DFT results

DFT-r2SCAN run on Mg3ZnO4 (Pm-3m, #221) finished: computed band gap = 3.06 eV